First-principles data

rev-vdW-DF2//r2SCAN+rVV10 predicts that H2O on an amorphous HfO2 film surface with [OH] = 6.7 nm⁻² (coverage 0.84 per nm², intact) (remark: not checked against measurements; one small patch, and a learned potential made the glass) has an adsorption energy E_ads (negative = exothermic) of -0.80 eV.

r2SCAN+rVV10 predicts that acetone adsorbed on W(110), with half a layer of O in threefold hollows (2×1) (coverage 0.88 per nm², intact) (remark: not checked against measurements) has an adsorption energy E_ads (negative = exothermic) of -1.25 eV.

RPBE-D3//r2SCAN+rVV10 predicts that atomic Cl adsorbed on GaAs(110), with one OH on each top Ga and one H on each top As (coverage 0.74 per nm²) (remark: not checked against measurements; a bond of the surface opens) has an adsorption energy E_ads (negative = exothermic) of -2.40 eV and an E(adsorbate/surface) − E(surface) − ½E(Cl2) of -1.10 eV.

r2SCAN+rVV10 gives GaMe3 adsorbed on amorphous SiO2 with 4.1 OH per nm² (coverage 0.69 per nm², intact) (remark: this method missed its lab check; one small patch, and a learned potential made the glass; the surface is metastable, as it has a lower form) an adsorption energy E_ads (negative = exothermic) of -0.80 eV.

r2SCAN+rVV10//rev-vdW-DF2 predicts that Al(MeCp)(CH3)2 adsorbed on Al/Sc-terminated Al3Sc(111) (remark: the same calculation in rev-vdW-DF2 missed its lab check; some starts fell apart, so it may be short-lived) has an E_ads (negative if bound) of -1.54 eV and a formation energy E_f with respect to solid aluminum and gaseous CH4 and H2 of 6.95 eV.

rev-vdW-DF2//r2SCAN+rVV10 gives Ta(NtBu)(NEt2)3 adsorbed on amorphous Al2O3 with 7.2 F per nm² (coverage 0.45 per nm², intact) (remark: not checked against measurements; one small patch, and a learned potential made the glass; the surface is metastable, as it has a lower form; a bond of the surface opens) an adsorption energy E_ads (negative = exothermic) of -1.94 eV.

rev-vdW-DF2 predicts that SiCl4/Rh(111), clean surface (coverage 1.01 per nm², intact) (remark: the same calculation in r2SCAN+rVV10 missed its lab check; at best metastable, as a reacted form is lower in r2SCAN+rVV10) has an adsorption energy E_ads (negative = exothermic) of -0.54 eV.

RPBE//rev-vdW-DF2 predicts that CH3 adsorbed on Mo(110) with an F precoverage of 10.7 nm⁻² (1.12 nm² cell) (remark: the same calculation in rev-vdW-DF2 missed its lab check on clean surfaces; the layer has a lower arrangement that the search missed) has an E_ads (negative if bound) of -1.63 eV and a weakening of adsorption relative to the clean surface (positive if weaker) of 0.41 eV.

r2SCAN+rVV10//rev-vdW-DF2 predicts that Cu(iPr-amd) adsorbed on Al-terminated θ-CuAl2(001) precovered with 15.9 Al per nm² (1.83 nm² cell, iPr-amd: N,N'-diisopropylacetamidinate) (remark: the same calculation in rev-vdW-DF2 missed its lab check on clean surfaces) has an E_ads (negative if bound) of -5.18 eV and a weakening of adsorption relative to the clean surface (positive if weaker) of -0.50 eV.

RPBE-D3//r2SCAN+rVV10 predicts that BF3 adsorbate on Si(110) with a complete Si–H termination layer (coverage 0.80 per nm², intact) (remark: not checked against measurements) has an adsorption energy E_ads (negative = exothermic) of -0.13 eV.

rev-vdW-DF2 gives NHNH adsorbed on Ir(111) with an F precoverage of 13.6 nm⁻² (1.03 nm² cell) (remark: this method missed its lab check on clean surfaces) an E_ads (negative if bound) of -3.45 eV and a weakening of adsorption relative to the clean surface (positive if weaker) of -1.29 eV.

HSE06-D3//r2SCAN+rVV10 predicts that O3 adsorbed on bare Ge(100), with buckled dimers (p(2×2)) (coverage 0.78 per nm², intact) (remark: the same calculation in r2SCAN+rVV10 missed its lab check; at best metastable, as a reacted form is lower in r2SCAN+rVV10) has an adsorption energy E_ads (negative = exothermic) of -3.66 eV.

r2SCAN+rVV10 gives AlEt3 adsorbed on β-Si3N4(0001) with 6.0 F and 6.0 NH per nm² (coverage 0.67 per nm², intact) (remark: not checked against measurements; counts from the monomer, though the vapour can be largely dimers; at best metastable, as a reacted form is lower in r2SCAN+rVV10) an adsorption energy E_ads (negative = exothermic) of -0.90 eV.

rev-vdW-DF2 predicts that tmeda adsorbed on Co(0001) (tmeda: tetramethylethylenediamine) (remark: this method missed its lab check) has an E_ads (negative if bound) of -1.45 eV and a ΔEf (vs. CH4(g), NH3(g), H2(g)) of 4.30 eV.

rev-vdW-DF2//r2SCAN+rVV10 predicts that MeSO3H adsorbed on hydroxylated anatase TiO2(001), with 4.7 terminal OH per nm² (coverage 0.78 per nm², intact) (remark: not checked against measurements; the real surface's reconstruction is left out; at best metastable, as a reacted form is lower in r2SCAN+rVV10) has an adsorption energy E_ads (negative = exothermic) of -0.94 eV.

RPA@PBEsol//r2SCAN+rVV10 predicts that CO adsorbed on the clean C54 TiSi2(001) surface (coverage 0.64 per nm², intact) (remark: not checked against measurements; the thin slab distorts; the surface is metastable, as it has a lower form) has an adsorption energy E_ads (negative = exothermic) of -1.26 eV.

r2SCAN+rVV10 gives SiF4 on θ = 0.25 ML O (hcp hollows, 2×2) on Ru(0001) (coverage 0.99 per nm², intact) (remark: not checked against measurements) an adsorption energy E_ads (negative = exothermic) of -0.46 eV.

vdW-DF2 gives EtCOOH adsorbed on bare TiN(100) (coverage 0.86 per nm², intact) (remark: the same calculation in r2SCAN+rVV10 missed its lab check; at best metastable, as a reacted form is lower in r2SCAN+rVV10) an adsorption energy E_ads (negative = exothermic) of -0.94 eV.

RPBE//rev-vdW-DF2 gives adsorbed HCHO on Co/Si-terminated CoSi2(110) (remark: the same calculation in rev-vdW-DF2 missed its lab check) an E_ads (negative if bound) of -1.33 eV and a ΔEf (vs. CH4(g), H2O(g), H2(g)) of 1.04 eV.

rev-vdW-DF2 gives SiH3Cl/Cu(111), clean surface (coverage 1.14 per nm², intact) (remark: the same calculation in r2SCAN+rVV10 missed its lab check; at best metastable, as a reacted form is lower in r2SCAN+rVV10) an adsorption energy E_ads (negative = exothermic) of -0.39 eV.

r2SCAN+rVV10 predicts that AlMe2(OiPr) adsorbed on AlN(0001), with NH2 on three in four of the top Al atoms and NH3 on the rest (coverage 1.00 per nm², intact) (remark: not checked against measurements; the slab has an unscreened polarization field; counts from the monomer, though the vapour can be largely dimers) has an adsorption energy E_ads (negative = exothermic) of -1.54 eV.